Within RPBE//rev-vdW-DF2, the CO₂* → CO* + O* step on Al-terminated D0₂₃-ZrAl₃(110) (remark: not checked against measurements) is found to have a reaction energy (each species adsorbed separately) of -1.13 eV.